First-principles data

Zr3Ta5Si8 (space group Pm) by WC => near-Fermi-level density of states (DOS, window half-width ≈ 0.4 eV) 0.475 states/eV per atom
NpAlGa (space group P6/mmm), P6/mmm order with 20% unlike pairs by DFT-LDA => near-Fermi-level density of states (DOS, window half-width ≈ 0.4 eV) 1.679 states/eV per atom, spin polarization near EF 20.99 %, maximum atom-resolved spin moment 3.397 Bohr magnetons
C8H7Cl4N2O2 (space group P21/m, #11) by DFT-LDA => near-Fermi-level density of states (DOS, window half-width ≈ 0.4 eV) 0.046 states/eV per atom
HfMoSn2S8 (space group C2/m, #12) by r²SCAN => near-Fermi-level density of states (DOS, window half-width ≈ 0.4 eV) 0.434 states/eV per atom
Nb2P (space group Pnma, #62) by r²SCAN => near-Fermi-level density of states (DOS, window half-width ≈ 0.4 eV) 0.571 states/eV per atom
Co2N (space group Pbcn, #60) by r2SCAN-L => near-Fermi-level density of states (DOS, window half-width ≈ 0.4 eV) 1.052 states/eV per atom
HfPt6Ag (space group Amm2, #38) by mBEEF => near-Fermi-level density of states (DOS, window half-width ≈ 0.4 eV) 0.761 states/eV per atom
HfVSn2S8 (space group P3m1), -0.5% biaxial strain in the (0001) plane by MVS => near-Fermi-level density of states (DOS, window half-width ≈ 0.4 eV) 0.232 states/eV per atom, spin polarization near EF 84.15 %, maximum atom-resolved spin moment 1.250 Bohr magnetons
Nb6V7 (space group R-3m) by r²SCAN => near-Fermi-level density of states (DOS, window half-width ≈ 0.4 eV) 1.019 states/eV per atom
WMoC (space group Pca21, #29) by optB88-vdW => near-Fermi-level density of states (DOS, window half-width ≈ 0.4 eV) 0.552 states/eV per atom
SbTeSe4 (space group C2/c, #15), +1.5% biaxial strain in the (001) plane, other dimensions held by rev-vdW-DF2 => near-Fermi-level density of states (DOS, window half-width ≈ 0.4 eV) 0.396 states/eV per atom, energy relative to the unstrained structure 3.489 meV/atom, mean biaxial stress (tension positive) 1.416 GPa
Mn2FeNi9 (space group P-3m1) by GGA-PBEsol => near-Fermi-level density of states (DOS, window half-width ≈ 0.4 eV) 0.937 states/eV per atom, spin polarization near EF -3.02 %, maximum atom-resolved spin moment 3.157 Bohr magnetons